* KZnAuSe₂ [Cmme, #67], 197Au Mössbauer parameters: r2SCAN+rVV10 quadrupole splitting (Au) -4.99 mm/s, field gradient Vzz (Au) -43.3 ×10²¹ V/m², field gradient's asymmetry (Au) 0.74
* AgAuGa [P-6m2, #187], 197Au Mössbauer parameters: r²SCAN quadrupole splitting (Au) 0.36 mm/s, field gradient Vzz (Au) 3.36 ×10²¹ V/m², field gradient's asymmetry (Au) 0.00
* YScIr [C2/m], 193Ir Mössbauer spectrum: r²SCAN quadrupole splitting (Ir) 1.54 mm/s, field gradient Vzz (Ir) 9.52 ×10²¹ V/m², field gradient's asymmetry (Ir) 0.56
* Ca₂IrCu [P4/mmm, #123], 193Ir Mössbauer parameters: r²SCAN quadrupole splitting (Ir) 2.06 mm/s, field gradient Vzz (Ir) 13.4 ×10²¹ V/m², field gradient's asymmetry (Ir) 0.00
* RbAu2Pb2 [C2/m], 197Au Mössbauer spectrum: r²SCAN quadrupole splitting (Au) 3.20 mm/s, field gradient Vzz (Au) 29.9 ×10²¹ V/m², field gradient's asymmetry (Au) 0.25
* Sr₃Au₂Zn₂Sb₄ [P-3m1, #164], 197Au Mössbauer parameters: r2SCAN+rVV10 quadrupole splitting (Au) 4.39 mm/s, field gradient Vzz (Au) 41.3 ×10²¹ V/m², field gradient's asymmetry (Au) 0.00
* LaIr4Ge2 [P42/mnm], 193Ir Mössbauer spectrum: r²SCAN quadrupole splitting (Ir) -1.54 mm/s, field gradient Vzz (Ir) -9.95 ×10²¹ V/m², field gradient's asymmetry (Ir) 0.09
* HfPt₅Au₂ [I4/mmm, #139], 197Au Mössbauer parameters: r²SCAN quadrupole splitting (Au) 0.25 mm/s, field gradient Vzz (Au) 2.37 ×10²¹ V/m², field gradient's asymmetry (Au) 0.00